DFT results

We ran r2SCAN+SOC on the (110) facet of PbSrSe<sub>2</sub> [P4/mmm, no. 123] (12.3 Å thick) (remark: doubtful: it includes the strain energy of another functional's geometry) and found that its surface energy is 0.22 J/m2.
When W replacing Mo (W<sub>Mo</sub>) in Rh<sub>4</sub>Mo [C2/m, no. 12] (substituted fraction x = 1/6) is calculated with PBEsol, the density of states within about 0.4 eV of the Fermi level is 1.112 states/eV per atom.
We ran HSE03 on N replacing S (N<sub>S</sub>) (next to 3 Ta) in Sn<sub>3</sub>Ta<sub>2</sub>S<sub>2</sub>Se<sub>8</sub> [P3m1, no. 156] (substituted fraction x = 1/6) and found that its density of states within about 0.4 eV of the Fermi level is 0.276 states/eV per atom.
When Al replacing Cr (Al<sub>Cr</sub>) in WCrN<sub>2</sub> [Cm, no. 8] (substituted fraction x = 1/8) is calculated with PBEsol, the density of states within about 0.4 eV of the Fermi level is 0.460 states/eV per atom, the spin polarisation near the Fermi level is -4.79 %, the net spin moment of the cell is 2.863 μB and the largest spin moment on one atom is 2.034 μB.